When the reaction Hf(NO3)4 → Hf(NO3)3* + NO3* at a full inhibitor layer of aniline (bound by aniline + OH* → C6H6N* + H2O; 4.2 per nm²) on a-HfO2 slab with 6.7 surface OH per nm² (A = 1.19 nm² per cell) is calculated with rev-vdW-DF2//r2SCAN+rVV10 (remark: not checked against measurements; one patch of a glass that a learned potential made; other bonds change too), the reaction energy from the separated reactants to the adsorbed products is 1.53 eV.
When tricarbonyl(trimethylenemethane)ruthenium adsorbed on a full inhibitor layer of aniline (bound by aniline → C6H6N* + ½ H2; 2.7 per nm²), less one molecule per cell, on bare W(110) (1.48 nm² cell) is calculated with optB88-vdW//r2SCAN+rVV10 (remark: not checked against measurements), the molecular adsorption energy (negative if bound) is -2.50 eV.
When bis(acetylacetonato)dioxomolybdenum adsorbed on a full inhibitor layer of bis(dimethylamino)dimethylsilane (bound by SiMe2(NMe2)2 → SiC6H17N2* + ½ H2; 2.0 per nm²), less one molecule per cell, on bare Mo(110) (1.54 nm² cell) is calculated with r2SCAN+rVV10, the smallest adsorbate–substrate Mo–Mo separation is 2.47 Å.
We ran transition-state theory on rev-vdW-DF2//r2SCAN+rVV10 on the reaction N-H* + Ru(C6H6)(chd) → N-Ru(chd)(C6H6·H)* (Ru(C6H6)(chd) = (benzene)(1,3-cyclohexadiene)ruthenium) on β-Si3N4(0001) with 6.0 OH/nm² and 6.0 NH/nm² (1.50 nm² supercell, gas pressure 10 Pa) (remark: this method missed its lab check on sticking probabilities; a lower path may exist; a structure isn't fully relaxed; other bonds change too; the path runs on past a lower product; the product can fall back, so it assumes a further step that takes 1 s; the saddle may be that of another motion; the slab has a lower form; with estimated vibrations) and found that its log₁₀ of the net reaction rate per surface site (s⁻¹) at 150 °C, side reactions ignored is -47.4, its log₁₀ of the net reaction rate per surface site (s⁻¹) at 250 °C, side reactions ignored is -41.2, its log₁₀ of the net reaction rate per surface site (s⁻¹) at 350 °C, side reactions ignored is -37.0 and its log₁₀ of the net reaction rate per surface site (s⁻¹) at 450 °C, side reactions ignored is -33.9.
We ran transition-state theory on optB88-vdW//r2SCAN+rVV10 on dimethylbis(methylcyclopentadienyl)hafnium adsorbed on a full inhibitor layer of aniline (bound by aniline → C6H6N* + ½ H2; 1.9 per nm²), less one molecule per cell, on clean Ru(0001) surface (A = 1.57 nm² per cell) (remark: not checked against measurements; with estimated vibrations) and found that its Arrhenius desorption activation energy of the intact molecule at 250 °C is 1.66 eV, its decadic logarithm of the molecular desorption rate constant in s⁻¹ at 150 °C is -0.1, its decadic logarithm of the molecular desorption rate constant in s⁻¹ at 250 °C is 3.7 and its decadic logarithm of the molecular desorption rate constant in s⁻¹ at 350 °C is 6.3.
When the reaction O-H* + MoCl5 → O-MoCl4* + HCl at a full inhibitor layer of (dimethylamino)trimethylsilane (bound by SiMe3(NMe2) + H* → SiC3H9* + C2H7N; 2.5 per nm²), less one molecule per cell, on hydroxylated SiO2(101) in the α-cristobalite phase with 4.9 single (Q³) silanol sites per nm² (A = 1.63 nm² per cell) is calculated with r2SCAN+rVV10 (remark: an unconfirmed saddle), the atoms-in-molecules (AIM) charge of the reacting Mo atom at the transition state is 2.23 e and the atoms-in-molecules (AIM) charge of the reacting Cl atom at the transition state is -0.60 e.
When GaCl3 adsorbed on a full inhibitor layer of butanethiol (bound by BuSH → C4H9S* + ½ H2; 5.6 per nm²), less one molecule per cell, on bare TiN(100) surface (A = 1.78 nm² per cell) is calculated with transition-state theory on optB88-vdW//r2SCAN+rVV10 (remark: not checked against measurements; the reference layer relaxed to a lower form; with estimated vibrations), the Arrhenius desorption activation energy of the intact molecule at 250 °C is 0.48 eV, the decadic logarithm of the molecular desorption rate constant in s⁻¹ at 150 °C is 10.4, the decadic logarithm of the molecular desorption rate constant in s⁻¹ at 250 °C is 11.6 and the decadic logarithm of the molecular desorption rate constant in s⁻¹ at 350 °C is 12.3.
We ran optB88-vdW//r2SCAN+rVV10 on the reaction Ge-H* + MoOCl4 → Ge-MoOCl3* + HCl on Si0.5Ge0.5(100)-(2×1), with one H on each dimer atom (1.22 nm² cell) (remark: not checked against measurements; one random arrangement of the alloy) and found that its reaction energy from the separated reactants to the adsorbed products is -0.76 eV, its overall energy change of reaction from isolated reactants to isolated products is -0.50 eV and its product desorption energy is 0.25 eV.
When the reaction MoCl5 → MoCl4* + Cl* at a full inhibitor layer of (dimethylamino)trimethylsilane (bound by SiMe3(NMe2) → SiC5H14N* + ½ H2; 2.0 per nm²) on clean Cu(100) surface (A = 1.01 nm² per cell) is calculated with r2SCAN+rVV10 (remark: not checked against measurements), the reaction energy from the separated reactants to the adsorbed products is -2.92 eV.
We ran transition-state theory on optB88-vdW//r2SCAN+rVV10 on the reaction Mo(PhEt)2 → Mo(PhEt)* + PhEt (Mo(PhEt)2 = bis(ethylbenzene)molybdenum) on Cl-capped silicon (100)-(2×1) surface, one Cl on each atom of the dimers (1.18 nm² supercell, gas pressure 10 Pa) (remark: r2SCAN+rVV10 missed its lab check on sticking probabilities; a lower path may exist; an electron probably moves on adsorption; from a constrained structure, not a true saddle; its electronic state is in doubt; with estimated vibrations) and found that its activation energy for reaction out of the adsorbed state from the Arrhenius equation at 250 °C is 2.11 eV and its log10 of the rate constant from the adsorbed state in s⁻¹ at 250 °C is -9.3.